Calculated properties

ordered AlAs<sub>0.2</sub>P<sub>0.6</sub>Sb<sub>0.2</sub> [Cm] / HSE06 / theoretical energy band gap 1.28 eV
B-V<sub>2</sub>O<sub>5</sub>, Cl atom occupying an O lattice site (site 1 of 3), doped with 10% chlorine / TM / total spin magnetic moment of the cell 1 μ_B / maximum atom-resolved spin moment 0.567 μ_B